1. CuIn2Sn2 (space group Fmm2): HSE06 volume per atom 23.5 A^3/atom
2. yttrium pentaphosphide (space group P21/m), +0.8% strain applied along the [010] axis: PBEsol lowest ω_opt(Γ) (< 0 if imaginary) 104.5 cm^-1
3. W2Ti2Ge3Si5 (space group P4mm): r2SCAN+rVV10 E_f -0.24 eV atom⁻¹
4. Zr2Ir3Cd2 (space group R-3m), -1.2% strain applied along the [1-100] axis: rMS-RPBEl density of states N(E) averaged over approximately E_F ± 0.2 eV 0.505 states/eV per atom